DFT results

At the PBE level, SrAu₂ intermetallic in P6/mmm shows an elastic modulus C13 of 30.08 GPa, an elastic modulus C33 of 50.99 GPa, an elastic modulus C44 of 19.42 GPa, a VRH Poisson's ratio of 0.355, a longitudinal sound velocity vl (polycrystalline) of 2.696 km s⁻¹ and a transverse acoustic velocity vT in polycrystalline form of 1.279 km s⁻¹.
At the PBEsol level, MgGeNAs in P3m1 shows an elastic modulus C13 of 26.70 GPa, an elastic modulus C33 of 130.1 GPa, an elastic modulus C44 of 16.08 GPa, a VRH Poisson's ratio of 0.293, a longitudinal sound velocity vl (polycrystalline) of 5.195 km s⁻¹ and a transverse acoustic velocity vT in polycrystalline form of 2.811 km s⁻¹.
At the PBE level, PbMgSSe in R3m shows an elastic modulus C13 of 21.58 GPa, an elastic modulus C33 of 76.77 GPa, an elastic modulus C44 of 7.57 GPa, a VRH Poisson's ratio of 0.362, a longitudinal sound velocity vl (polycrystalline) of 3.225 km s⁻¹ and a transverse acoustic velocity vT in polycrystalline form of 1.500 km s⁻¹.
According to r2SCAN, the niobium tantalum carbide NbTaC₂ in P4/mmm has an elastic modulus C13 of 138.6 GPa, an elastic modulus C33 of 701.7 GPa, an elastic modulus C44 of 184.9 GPa, a VRH Poisson's ratio of 0.219, a longitudinal sound velocity vl (polycrystalline) of 7.528 km s⁻¹ and a transverse acoustic velocity vT in polycrystalline form of 4.517 km s⁻¹.
At the PBE level, KBa4P3O in I4/mcm shows an elastic modulus C13 of 17.72 GPa, an elastic modulus C33 of 64.60 GPa, an elastic modulus C44 of 17.30 GPa, a VRH Poisson's ratio of 0.250, a longitudinal sound velocity vl (polycrystalline) of 3.570 km s⁻¹ and a transverse acoustic velocity vT in polycrystalline form of 2.060 km s⁻¹.
At the PBE level, TiZrC2 in P4/mmm shows an elastic modulus C13 of 106.8 GPa, an elastic modulus C33 of 478.9 GPa, an elastic modulus C44 of 157.8 GPa, a VRH Poisson's ratio of 0.209, a longitudinal sound velocity vl (polycrystalline) of 8.821 km s⁻¹ and a transverse acoustic velocity vT in polycrystalline form of 5.351 km s⁻¹.
At the PBE level, Mg₂TiGeO₆ in R3 shows an elastic modulus C13 of 82.60 GPa, an elastic modulus C33 of 268.3 GPa, an elastic modulus C44 of 74.75 GPa, a VRH Poisson's ratio of 0.279, a longitudinal sound velocity vl (polycrystalline) of 8.067 km s⁻¹ and a transverse acoustic velocity vT in polycrystalline form of 4.463 km s⁻¹.
According to rev-vdW-DF2, GaBP₂ in P6̄m2 has an elastic modulus C13 of 2.76 GPa, an elastic modulus C33 of 19.77 GPa, an elastic modulus C44 of 4.46 GPa and a VRH Poisson's ratio of 0.299.